DFT results

r2SCAN on r2SCAN+rVV10 geometries run on clean (10-10) surface of wurtzite ZnO, surface Zn atom (bonded to 4 O, and to Ti of the adsorbate; 1.4 Å below the adsorbate-free surface's top heavy atom) beside the adsorbed product of the step Ti(OiPr)4 → Ti(OiPr)3* + OiPr*, areal coverage of 0.75 per square nanometer (remark: the product may have lower forms) finished: net Bader charge of the zinc atom in the ground state = 1.22 e, final-state partial charge on Zn from Bader analysis, including the charge of the core hole = 1.80 e